DFT (LDA) run on Au [Fm-3m], (111) surface, 9.5 Å film (remark: doubtful: it includes the strain energy of another functional's geometry) finished: surface energy = 1.22 J/m²; vs observed: Au (Fm-3m): mean surface energy 1.41 J/m² (near melting point)
MACE-MPA-0 (machine-learned potential) run on SnPb2SeTe2 [P-3m1], (11-20) surface, t_film = 6.6 Å finished: surface energy = 0.37 J/m²
optB88-vdW run on Pb2SnGeS4 [Pm] finished: hole mass (harmonic mean over directions) = 0.573 m_e
DFT-PBEsol run on Ta4SeS [P4mm], (1 1 0) surface, t_film = 9.4 Å finished: mean distance to the nearest neighbour = 2.569 Å, distance between the film's outermost nuclei = 7.861 Å, shortest distance between two atoms = 2.443 Å
r2SCAN+D4 run on Li2SiO3 [Cmc21], (110) surface, 9.2 Å film finished: electron affinity = 2.08 eV
rSCAN run on manganese monogermanide [P213], (0 0 1) surface, t_film = 7.0 Å finished: magnetic moment = 1.37 μB per atom
r2SCAN+rVV10 run on WMoSe4 [Pmma], ultrathin sheet, 4 layers thick finished: electron affinity = 4.11 eV
DFT-PBEsol run on SiGeS2Se2, Sb substituting for Ge in a sheet, 16.7% Sb finished: density of states within about 0.4 eV of the Fermi level = 0.162 states/eV per atom
DFT (LDA) run on WNi [P4/mmm] (remark: doubtful: it includes the strain energy of another functional's geometry) finished: formation energy = 0.05 eV per atom
MACE-MPA-0 (machine-learned potential) run on L12 PtNi3 [Pm-3m], neutral C interstitial, 32-atom cell, Ni-rich finished: formation energy = 0.61 eV
DFT (LDA) run on A15 Nb3Pt finished: density of states within about 0.4 eV of the Fermi level = 1.116 states/eV per atom
DFT-r2SCAN run on In2PSb [P3m1], (11-20) surface, t_film = 8.7 Å (remark: doubtful: it includes the strain energy of another functional's geometry) finished: surface energy = 0.38 J/m²
SevenNet-0 (machine-learned potential) run on In2GeSiO7 [Cm], N substituting for O (site 3 of 5), 1 in 21 finished: substitution energy = 5.00 eV
AM05 run on TaN [P-62m], (10-10) surface, 16.6 Å film finished: work function = 3.90 eV; vs observed: TaN (phase not stated): work function 4.3 eV (film, approximate, gate metal)
DFT-PBE run on In2PAs [P3m1], (11-20) surface, t_film = 4.3 Å finished: ionization energy = 5.43 eV
DFT-r2SCAN run on titanium monosilicide [Cmmm], (0 1 0) surface, t_film = 8.4 Å finished: work function = 3.53 eV
DFT-HSE06 run on ScYAlN3 [P3m1] finished: theoretical widest gap near the Fermi level = 1.274 eV, theoretical gap between filled and empty levels = 1.274 eV
DFT (LDA) run on In2Ga3AlN6 [P3m1] finished: theoretical widest gap near the Fermi level = 0.489 eV, theoretical gap between filled and empty levels = 0.489 eV
DFT-PBE run on AgCuAl2, (110) film, about 8 Å thick finished: work function = 4.12 eV
LAK run on α-Sn [Fd-3m], As substituting for Sn, 1 in 32 (remark: doubtful: it includes the strain energy of another functional's geometry) finished: substitution energy = 0.35 eV
PBE+D3(BJ) run on Sn4S4Se3Te [P3m1] finished: density of states within about 0.4 eV of the Fermi level = 0.164 states/eV per atom
PBE+D4 run on tolbachite (copper(II) chloride), ultrathin sheet, 1-layer finished: magnetic moment = 0.33 μB per atom
HSE06+D3(BJ) run on cadmium oxide [F-43m], (1 1 0) surface, t_film = 9.0 Å finished: electron affinity = 4.89 eV
AM05 run on Ti2NbRu4Al [R-3m], Pb_{Al}, on 1 of 4 sublattice sites finished: density of states within about 0.4 eV of the Fermi level = 0.269 states/eV per atom